Simulation summary

DFT (r2SCAN) gives YSbF8 (P21/m) a wavenumber of the highest-lying longitudinal polar phonon of 722 cm⁻¹.
HSE06 with spin–orbit coupling gives n-type conduction in Ga2Se2S (Cc) a Seebeck coefficient α for a doping density of 1e+18/cm³ at 600 K of -391 μV K⁻¹, a Seebeck coefficient α for a doping density of 1e+19/cm³ at 600 K of -203 μV K⁻¹ and a Seebeck coefficient α for a doping density of 1e+20/cm³ at 600 K of -70 μV K⁻¹.
DFT (r2SCAN) predicts that Ba3Ga2O6 (I4/mmm) has an atomic volume of 15.4 Å^3/atom.
DFT (r2SCAN) gives ScNbO4 (Pnc2) an average frequency weighted by the Sc partial VDOS of 268 cm⁻¹, an average frequency weighted by the Nb partial VDOS of 252 cm⁻¹ and an average frequency weighted by the O partial VDOS of 440 cm⁻¹.